DFT results

compound  space group  case  theory  calculated min. direct gap [eV]  lab value
ordered Si₀.₅Ge₀.₅O₂  P2₁2₁2  -  HSE  5.526  -
AlGa₂P₂Sb  Cm  -  GW (G0W0 from HSE06)  1.740  -
matlockite-type BiOI  -  -  DD-r2SCANH  2.878  smallest direct gap = 1.94 eV (298 K, optical absorption)
RbMg₄PAs₂  P4/mmm  on the lattice of CsMg4PAs2  mBJ  2.225  -
ordered In₀.₇₅Al₀.₂₅N  P4̄3m  +2% biaxial strain in the (001) plane  PBE0  2.057  -
In2PAs  R3m  -  SCAN0  1.508  -
ordered Mg₂Ta₀.₅Nb₀.₅N₃  C2  -  HSE  2.375  -
CsZnAs  C2/m  at 1 GPa  MS0  1.141  -